Simulation summary

NbZrN2 [P4/mmm], under biaxial strain of -4.5% in the (001) plane, other dimensions fixed / PET-OMat-S (machine-learned potential) / strain energy: 114.1 meV atom⁻¹ / mean in-plane stress σ_∥ (positive = tensile): -40.44 GPa
Ti2ZrGeO8 [P2], uniaxial [010] strain of +1.5% / DFT (LDA) / strain energy: 1.308 meV atom⁻¹ / uniaxial tensile stress (negative in compression): 2.447 GPa
FeMn [Pm-3m], uniaxial [111] strain of +3% / MEAM (force field) / strain energy: 8.073 meV atom⁻¹ / uniaxial tensile stress (negative in compression): 6.963 GPa
ordered Ge0.125Si0.875 [R3m], (0001) in-plane biaxial strain of -3% / GFN1-xTB (tight binding) / strain energy: 23.59 meV atom⁻¹ / mean in-plane stress σ_∥ (positive = tensile): -5.904 GPa
SnZrHf2O8 [P1], ε = +2.4% along [001], all other strain components zero / DFT-PBEsol / strain energy: 5.970 meV atom⁻¹ / uniaxial tensile stress (negative in compression): 7.132 GPa
Ti4Nb3Al9 [P4/mmm], -3% biaxial strain in the (001) plane / revTPSS (remark: doubtful) / strain energy: 22.98 meV atom⁻¹
IrSb3 [Im-3], uniaxial [111] strain of -1.6% / DFT (r2SCAN) / strain energy: 3.121 meV atom⁻¹ / uniaxial tensile stress (negative in compression): -2.449 GPa
wurtzite AlSb, (0001) in-plane biaxial strain of -1.5% / PET-OMAD-S (machine-learned potential) / strain energy: 4.411 meV atom⁻¹ / mean in-plane stress σ_∥ (positive = tensile): -1.665 GPa
WHfO4 [P21], uniaxial [100] strain of +2.4% / DFT (r2SCAN) / strain energy: 5.107 meV atom⁻¹ / uniaxial tensile stress (negative in compression): 6.506 GPa
CdPb3Se4 [C2/m], under biaxial strain of +3% in the (100) plane, other dimensions fixed / PET-MAD-S 1.6 (machine-learned potential) / strain energy: 15.30 meV atom⁻¹ / mean in-plane stress σ_∥ (positive = tensile): 2.680 GPa
Sn3TiMg2O10 [Cm], (001) in-plane biaxial strain of +0.75% / MACE-MPA-0 (machine-learned potential) / strain energy: 1.346 meV atom⁻¹ / mean in-plane stress σ_∥ (positive = tensile): 2.180 GPa
ordered Hg0.5Zn0.5Se [R3m], (11-20) in-plane biaxial strain of +1.6% / PET-MAD-S 1.6 (machine-learned potential) / strain energy: 3.983 meV atom⁻¹ / mean in-plane stress σ_∥ (positive = tensile): 1.474 GPa
Cu2CdSnO4 [P-3m1], +1.5% biaxial strain in the (0001) plane / PET-OMat-S (machine-learned potential) / strain energy: 2.497 meV atom⁻¹ / mean in-plane stress σ_∥ (positive = tensile): 1.744 GPa
sellaite (MgF2), under biaxial strain of +1% in the (001) plane, other dimensions fixed / DFT (LDA) / strain energy: 1.583 meV atom⁻¹ / mean in-plane stress σ_∥ (positive = tensile): 2.312 GPa
MgS [P63mc], (0001) in-plane biaxial strain of +2% / PET-OMat-S (machine-learned potential) / strain energy: 5.461 meV atom⁻¹ / mean in-plane stress σ_∥ (positive = tensile): 1.859 GPa
ZrAl [P4/mmm], -1.6% uniaxial strain along [001] / EAM (force field) / strain energy: 0.329 meV atom⁻¹ / uniaxial tensile stress (negative in compression): -0.291 GPa
SnPbCs2Cl6 [P4/mmm], shear strain of +2.25% between the [110] and [001] directions / PET-OMat-S (machine-learned potential) / strain energy: 0.310 meV atom⁻¹ / τ_shear: 0.121 GPa
rock-salt BaS [Fm-3m], uniaxial [001] strain of +2% / DFT-PBEsol / strain energy: 3.482 meV atom⁻¹ / uniaxial tensile stress (negative in compression): 1.747 GPa
WZrC2 [Pmm2], uniaxial [001] strain of -2% / MACE-MPA-0 (machine-learned potential) / strain energy: 5.645 meV atom⁻¹ / uniaxial tensile stress (negative in compression): -7.852 GPa
Al2AsPO8 [P222], (100) in-plane biaxial strain of -1.6% / SevenNet-0+D3(BJ) (machine-learned potential) / strain energy: 2.483 meV atom⁻¹ / mean in-plane stress σ_∥ (positive = tensile): -1.785 GPa
rock-salt LaSb [Fm-3m], under biaxial strain of +1.5% in the (001) plane, other dimensions fixed / revPBE+D3(BJ)-ATM / strain energy: 7.146 meV atom⁻¹ / mean in-plane stress σ_∥ (positive = tensile): 2.174 GPa
YLaGeI2 [R3m], (0001) in-plane biaxial strain of +2% / PET-OMAD-S+D3(BJ) (machine-learned potential) / strain energy: 4.388 meV atom⁻¹ / mean in-plane stress σ_∥ (positive = tensile): 1.075 GPa
La2YAl3O9 [Cmmm], +3% biaxial strain in the (001) plane, other dimensions held / MACE-MPA-0 (machine-learned potential) / strain energy: 26.20 meV atom⁻¹ / mean in-plane stress σ_∥ (positive = tensile): 12.04 GPa
delta′-Ti2N [I41/amd], +1.6% biaxial strain in the (001) plane, other dimensions held / GFN1-xTB (tight binding) / strain energy: 9.297 meV atom⁻¹ / mean in-plane stress σ_∥ (positive = tensile): 6.388 GPa
Pt2Mn5Re [Amm2], uniaxial [001] strain of -1.6% / MACE-MPA-0 (machine-learned potential) / strain energy: 2.236 meV atom⁻¹ / uniaxial tensile stress (negative in compression): -3.305 GPa
L10 FeNi [P4/mmm], under biaxial strain of +2.4% in the (001) plane, other dimensions fixed / MACE-MPA-0 (machine-learned potential) / strain energy: 15.06 meV atom⁻¹ / mean in-plane stress σ_∥ (positive = tensile): 8.242 GPa
CrMgO4 [Cmcm], uniaxial [001] strain of +1% / PET-OMAD-S (machine-learned potential) / strain energy: 0.312 meV atom⁻¹ / uniaxial tensile stress (negative in compression): 0.804 GPa
ordered GaP0.5As0.5 [Cm], (010) in-plane biaxial strain of +3.6% / GFN1-xTB (tight binding) / strain energy: 22.99 meV atom⁻¹ / mean in-plane stress σ_∥ (positive = tensile): 3.955 GPa
ordered In0.5Ga0.5S [P-3m1], (0001) in-plane biaxial strain of -1.5% / PET-OMAD-S+D3(BJ) (machine-learned potential) / strain energy: 3.643 meV atom⁻¹ / mean in-plane stress σ_∥ (positive = tensile): -1.756 GPa
In2GaAlO6 [Cm], +1.6% uniaxial strain along [010], other dimensions held / PET-OMAD-S+D3(BJ) (machine-learned potential) / strain energy: 2.100 meV atom⁻¹ / uniaxial tensile stress (negative in compression): 3.626 GPa
SiO2 [Ima2], +1.5% uniaxial strain along [100] / Tersoff (force field) / strain energy: 0.540 meV atom⁻¹ / uniaxial tensile stress (negative in compression): 0.637 GPa
Ni5Pd3Si8 [Pm], (010) in-plane biaxial strain of +1.5% / MACE-MPA-0 (machine-learned potential) / strain energy: 2.713 meV atom⁻¹ / mean in-plane stress σ_∥ (positive = tensile): 2.237 GPa